Computed values

* 4H-SiC (P63mc) with Ge on 2.78% of the Si sites (1.3×10²¹ cm⁻³), periodic array of neutral dopants, site beside 4 C (hexagonal), at the undoped r2SCAN lattice, site symmetry 3m, no spin-orbit coupling: TASK on r2SCAN geometries (remark: the same calculation in HSE06 missed its lab check; another form is close in energy, and other methods may prefer it) theoretical doping-induced band gap change between the host-like band edges 0.013 eV
* In2O3 (Ia-3) with Lu on 6.25% of the In sites (1.9×10²¹ cm⁻³), periodic array of neutral dopants, site beside 6 O, at the undoped r2SCAN lattice, site symmetry 2, no spin-orbit coupling: DFT (r2SCAN) (remark: the same calculation in HSE06 missed its lab check; another form is close in energy, and other methods may prefer it) theoretical doping-induced band gap change between the host-like band edges 0.197 eV
* In2O3 (Ia-3) with Al on 1.56% of the In sites (4.8×10²⁰ cm⁻³), periodic array of neutral dopants, site beside 6 O, at the undoped r2SCAN lattice, site symmetry -3, no spin-orbit coupling: TASK on r2SCAN geometries (remark: the same calculation in HSE06 missed its lab check; another form is close in energy, and other methods may prefer it) theoretical doping-induced band gap change between the host-like band edges 0.000 eV
* SiGe (F-43m) at a substitutional N doping level of 7.3×10²⁰ cm⁻³ (Si-site dopant fraction x = 3.12%), neutral dopants arranged periodically in an ordered alloy, fixed undoped r2SCAN cell, without spin-orbit interaction: LAK on r2SCAN geometries (remark: not checked against measurements) theoretical doping-induced band gap change between the host-like band edges 0.074 eV
* ZnO (P63mc) at a doping level of 1.2×10²¹ cm⁻³ (2.78% substitution of Zn by Ga), neutral dopants in a periodic supercell, undoped r2SCAN lattice parameters, without SOC: DFT (r2SCAN) (remark: the same calculation in HSE06 missed its lab check) theoretical doping-induced band gap change between the host-like band edges -0.065 eV
* ZnO (P63mc) at a doping level of 2.6×10²¹ cm⁻³ (6.25% substitution of O by Br), neutral dopants in a periodic supercell, undoped r2SCAN lattice parameters, without SOC: DFT (r2SCAN) (remark: the same calculation in HSE06 missed its lab check) theoretical doping-induced band gap change between the host-like band edges -0.035 eV
* 4H-SiC (P63mc) with Sn on 0.781% of the Si sites (3.8×10²⁰ cm⁻³), periodic array of neutral dopants, site beside 4 C (hexagonal), at the undoped r2SCAN lattice, site symmetry 3m, no spin-orbit coupling: LAK on r2SCAN geometries (remark: the same calculation in HSE06 missed its lab check; another form is close in energy, and other methods may prefer it) theoretical doping-induced band gap change between the host-like band edges -0.003 eV
* GaN (space group P63mc) with 2.08% Ge occupancy of the Ga sites (9.2×10²⁰ Ge atoms per cm³), neutral dopants in a periodic supercell, undoped r2SCAN lattice parameters, without SOC: TASK on r2SCAN geometries (remark: the same calculation in HSE06 missed its lab check) theoretical doping-induced band gap change between the host-like band edges -0.062 eV
* 3C-SiC:Sb (F-43m, [Sb] = 3.0×10²¹ cm⁻³, 6.25% of C sites), neutral dopants in a periodic supercell, undoped r2SCAN lattice parameters, without SOC: LAK on r2SCAN geometries (remark: the same calculation in HSE06 missed its lab check) theoretical doping-induced band gap change between the host-like band edges -1.008 eV
* Si3Ge (P-4m2) with Ga on 2.08% of the Ge sites (2.5×10²⁰ cm⁻³), ordered alloy, periodic array of neutral dopants, at the undoped r2SCAN lattice, no spin-orbit coupling: LAK on r2SCAN geometries (remark: the same calculation in HSE06 missed its lab check) theoretical doping-induced band gap change between the host-like band edges -0.039 eV